[r2SCAN+rVV10] free-standing (011) slab of polar orthorhombic (Pca21) HfO2 with 8 cation layers, polar axis [001], HCl-covered surfaces (3 HCl/37 Å² each) (remark: not checked against measurements; it may have no barrier to the lower form; only metastable): mean cation Bader charge in cation layer 7 (counted from the polarization's positive face) = 2.66 e, mean cation Bader charge in cation layer 8 (counted from the polarization's positive face) = 2.62 e
[r2SCAN+rVV10] a free-standing (011) film of 8 cation layers cut from monoclinic (P21/c) Hf0.5Zr0.5O2, Hf and Zr in alternate planes, with 3 × (O replaced by 2 F) on each face per 38 Å² cell (remark: not checked against measurements): mean cation Bader charge in cation layer 7 (counted from the face with the higher vacuum level) = 2.70 e, mean cation Bader charge in cation layer 8 (counted from the face with the higher vacuum level) = 2.73 e
[r2SCAN+rVV10] free-standing (011) slab of polar orthorhombic (Pca21) ZrO2 with 10 cation layers, without surface passivation, polar axis along [001], surfaces designated by the film's polarization as cut (remark: not checked against measurements; the film left that phase as it relaxed, and what it became depends on the search): mean cation Bader charge in cation layer 7 (counted from the polarization's positive face) = 2.67 e, mean cation Bader charge in cation layer 8 (counted from the polarization's positive face) = 2.66 e, mean cation Bader charge in cation layer 9 (counted from the polarization's positive face) = 2.64 e, mean cation Bader charge in cation layer 10 (counted from the polarization's positive face) = 2.62 e